Computed values

With r2SCAN+rVV10, we obtain for MoO3·H2O (Cc, no. 9) a mean atomic volume of 11 Å3/atom.
Calculations on orthorhombic HCN (Imm2, no. 44) with DFT (r2SCAN) yield a mean atomic volume of 14 Å3/atom.
With DFT-PBEsol, we obtain for CaNiGe (Pnma, no. 62) a mean atomic volume of 17 Å3/atom.
With DFT-PBEsol, we obtain for PaPtP (P6_3/mmc, no. 194) a mean atomic volume of 19 Å3/atom.
With DFT (r2SCAN), we obtain for ZnHfZrN3 (R3m, no. 160) a mean atomic volume of 12 Å3/atom.
Calculations on Zr2Be3Si (P-6m2, no. 187) with DFT (r2SCAN) yield a mean atomic volume of 14 Å3/atom.
Calculations on ThGaGe (P-6m2, no. 187) with DFT-PBEsol yield a mean atomic volume of 22 Å3/atom.
Calculations on Li3Pt2F (R-3m) with r2SCAN+rVV10 yield a mean atomic volume of 12 Å3/atom.
With DFT-PBE, we obtain for ZrTcZn (Cmcm, no. 63) a mean atomic volume of 17 Å3/atom.
Calculations on NaRhSn (Pnma, no. 62) with DFT-PBEsol yield a mean atomic volume of 20 Å3/atom.
With DFT (r2SCAN), we obtain for Ca2Mg3Hg3Sb (P6_3/mcm, no. 193) a mean atomic volume of 27 Å3/atom.
With DFT (r2SCAN), we obtain for NaGe (P4/mmm, no. 123) a mean atomic volume of 20 Å3/atom.